Simulation summary

At the DFT-PBEsol level, tetragonal Fe₃WSi₂ (P4/mmm) shows an atomic volume of 11.1 Å3/atom.

At the DFT-PBEsol level, monoclinic SrBaSi₄ (P2/m) shows an average DOS within approximately ±0.4 eV of the Fermi level of 0.286 states/eV per atom, a Voigt–Reuss–Hill shear modulus of 38.74 GPa, a Hill-averaged Young's modulus of 94.94 GPa, a mixing energy relative to BaSi₂ and SrSi₂ in the P3̄m1 structure of 3.438 meV per atom, a VRH Poisson's ratio of 0.225 and a longitudinal wave speed c_L in a polycrystal of 5.268 km/s.

According to DFT (r2SCAN), Pd substituting for Au in Ca2PtAu (P4/mmm) (1 in 8) has a length of lattice vector a of 3.525 Å, a cell length c of 7.085 Å, an average distance from the impurity site to the 8 nearest atoms of 3.090 Å and an atomic volume change ΔΩ/Ω_0 of -0.506 %.

According to hybrid DFT (HSE06), hexagonal CoFe₁₁ (P6̄m2) has an average DOS within approximately ±0.4 eV of the Fermi level of 0.821 states/eV per atom.

According to DFT (r2SCAN), orthorhombic Ti₃ZrN₂(0 1 0) surface (Amm2) (slab thickness = 3.5 Å) has a surface formation energy of 2.30 J/m^2.

According to hybrid DFT (HSE06), α-RuP₄ has a calculated minimum direct band gap of 1.623 eV. When it is measured, the band gap is 0.38 eV (r, CdP4 type, powder, 300 to 500 K, thermal gap, twice the resistivity activation energy, resistivity vs temperature).

According to HISS, tetragonal NbLaPO(1 0 0) surface (P4/nmm) (slab thickness = 6.0 Å) has an E_vac − E_F of 3.27 eV.

According to HSE06+D3(BJ), a two-dimensional crystal of monoclinic ThSe₂Cl₂ (C2/m) (2-layer) has a calculated bandgap of 2.40 eV.